Simulation summary

[HSE06+BSE] BiGaSO6 (P312, No. 149): RI at 589 nm (incl. excitons) = 2.276